[WC] WPd3 [I4/mmm], +2% uniaxial strain along [110]: density of states within about 0.2 eV of the Fermi level = 0.693 states/eV per atom, mean Fermi velocity = 3.759 10⁵ m/s
[HSE03] Ta3B4 [Immm]: density of states within about 0.2 eV of the Fermi level = 0.240 states/eV per atom
[PBEsol] strontium lanthanum platinum phosphide SrLaPt2P2 [P-3m1, no. 164]: density of states within about 0.2 eV of the Fermi level = 0.225 states/eV per atom, shear modulus (Hill average) = 44.73 GPa, Young's modulus (Hill average) = 117.6 GPa, elastic constant C11 = 205.0 GPa, elastic constant C12 = 116.4 GPa, elastic constant C13 = 55.68 GPa
[SG4] Hf3ZrCN2 [I4mm, no. 107]: density of states within about 0.2 eV of the Fermi level = 0.480 states/eV per atom
[HSE06] YCu5As [P4/mmm]: density of states within about 0.2 eV of the Fermi level = 0.309 states/eV per atom
[r²SCAN+D3(BJ)-ATM+SOC] yttrium zinc silicide YZnSi [I41md, no. 109]: density of states within about 0.2 eV of the Fermi level = 0.380 states/eV per atom
[LAK] rutile MoO2 [P42/mnm]: density of states within about 0.2 eV of the Fermi level = 0.201 states/eV per atom, spin polarisation near the Fermi level = 100 %, largest spin moment on one atom = 1.892 μB
[PBEsol] Y4CuZn intermetallic [P4/mmm, no. 123]: density of states within about 0.2 eV of the Fermi level = 1.347 states/eV per atom, shear modulus (Hill average) = 29.34 GPa, Young's modulus (Hill average) = 74.66 GPa, elastic constant C11 = 87.16 GPa, elastic constant C12 = 41.21 GPa, elastic constant C13 = 38.71 GPa
[BEEF-vdW] TaRu2Cu intermetallic [Fm-3m, no. 225], with the lattice vectors of TaRu2Al: density of states within about 0.2 eV of the Fermi level = 1.353 states/eV per atom, mean Fermi velocity = 2.740 10⁵ m/s
[WC] Ti3Ru intermetallic [Immm, no. 71]: density of states within about 0.2 eV of the Fermi level = 1.120 states/eV per atom, mean Fermi velocity = 2.612 10⁵ m/s
[r2SCAN] B2 RuZr [Pm-3m, no. 221]: density of states within about 0.2 eV of the Fermi level = 0.259 states/eV per atom, mean Fermi velocity = 7.413 10⁵ m/s
[optB88-vdW] niobium molybdenum silicide NbMoSi4 [C2/m, no. 12], at p = 6 GPa: density of states within about 0.2 eV of the Fermi level = 0.271 states/eV per atom